gaseous SnMe3(NiPr2), name: (diisopropylamido)trimethyltin
functional: binary-encounter-Bethe (BEB) theory on Hartree-Fock orbitals with an ωB97M-V threshold
remark: not checked against measurements
k$_{iz}$ (Maxwellian, T$_{e}$ = 2 eV): 9.8e-16 m³/s
k$_{iz}$ (Maxwellian, T$_{e}$ = 3 eV): 6.5e-15 m³/s
k$_{iz}$ (Maxwellian, T$_{e}$ = 5 eV): 4e-14 m³/s
k$_{iz}$ (Maxwellian, T$_{e}$ = 10 eV): 2.1e-13 m³/s